{"compound": "Cd4HgSeTe4", "space_group": "P1", "system": "Cu substituting for Cd (site 4 of 4), 1 in 12", "method": "PBEsol", "substitutional energy [eV]": 1.01}
{"compound": "ZrAu2Al", "space_group": "Fm-3m", "method": "HSEsol", "remark": "doubtful", "DOS near E_F (about ±0.2 eV) [states/eV per atom]": 0.273}
{"compound": "Ti2NbSiC4", "space_group": "P3m1", "method": "PBEsol", "volume per atom [A^3/atom]": 12.4}
{"compound": "rock-salt MgSe", "space_group": "Fm-3m", "method": "HSE06", "calculated widest band gap in the vicinity of the Fermi level [eV]": 2.645, "calculated ε(lowest unoccupied) − ε(highest occupied) [eV]": 2.645, "observed": "MgSe (zinc blende, F-43m): band gap 4.05 eV (300 K)"}